First-principles data

At the SevenNet-0 (machine-learned potential) level, the point defect I_Cl (site 1 of 3) in CsCaMnCl6 (cesium calcium manganese chloride) (C2) (1 in 18) (remark: doubtful: it relaxed to a cell whose proportions differ from the given one's by over 8%) shows a substitution energy of 0.81 eV. According to SevenNet-0 (machine-learned potential), the point defect Mn_Ni (next to 9 Ni and 3 Si) in Ni5Si (nickel silicide) (P-62m) (1 in 30) has a substitution energy of 0.12 eV. At the HSE06 hybrid DFT level, the point defect In_Fe in cubic FeBaO3 (Pm-3m) (1 in 8) shows a substitution energy of 0.42 eV. According to r2SCAN meta-GGA, a vanadium-on-Zn substitution in ordered Hg0.5Zn0.5Se0.25Te0.75 (P-4m2) (1 in 8) has a substitution energy of 0.41 eV. According to DFT (PBEsol), the point defect Al_Ge (10-fold site) in ordered Hf0.25Ti0.75Ge0.5Si1.5 (C2) (1 in 6) has a substitution energy of 0.31 eV. According to DFT (PBEsol), the point defect Nb_Ti (site 2 of 3) in SrPb2Ti3O9 (strontium lead titanium oxide) (Pm) (1 in 6) has a substitution energy of 1.45 eV. According to DFT-LDA, the point defect Ge_P (site 1 of 2) in MgSb2P2O10 (P1) (1 in 6) (remark: doubtful: it includes the strain energy of another functional's geometry) has a substitution energy of 2.70 eV. According to HSE06 hybrid DFT, Sb substituting for Sn (site 2 of 2) in SnGe5 (P1) (1 in 6) has a substitution energy of 0.67 eV. At the HSE06 hybrid DFT level, P substituting for Se in Cu3NbSeTe3 (R3m) (1 in 4) (remark: doubtful: it includes the strain energy of another functional's geometry) shows a substitution energy of 1.82 eV. According to DFT (PBEsol), Si substituting for Ga in CoGaSn (F-43m) (1 in 8) has a substitution energy of -0.11 eV. According to DFT-LDA, the point defect Bi_Si in La4Si2Sb (I-42d) (1 in 8) (remark: doubtful: it includes the strain energy of another functional's geometry) has a substitution energy of -0.72 eV. According to r2SCAN+D3(BJ), Br substituting for Se in W3VS7Se (P3m1) (1 in 4) has a substitution energy of 0.96 eV. According to r2SCAN+rVV10+SOC, Hf substituting for Sr in Sr2CoPdN (P4/mmm) (1 in 12) (remark: doubtful: it includes the strain energy of another functional's geometry) has a substitution energy of -0.46 eV. According to DFT (PBEsol), the point defect Ir_Fe in iron distannide (I4/mcm) (1 in 8) (remark: not the ground state) has a substitution energy of -0.53 eV. According to PET-OMat-S (machine-learned potential), Bi substituting for Hg in HgTe (F-43m) (1 in 16) has a substitution energy of 0.46 eV. At the r2SCAN+SOC level, the point defect Ge_Si in MgScAu2Si2 (magnesium scandium gold silicide) (Amm2) (1 in 8) (remark: doubtful: it includes the strain energy of another functional's geometry) shows a substitution energy of 0.11 eV.